First-principles data

Crystal; Symmetry; Case; Method; Result
Fe₄PtPd; No. 216; Au-for-Fe substitution, 1-in-16 replacement; DFT-HSE06; substitution energy E_sub 0.8 eV
(101) Zr₄PtGa surface; No. 124; 4.2 Å thick film; DFT-PBEsol; work function 3.8 eV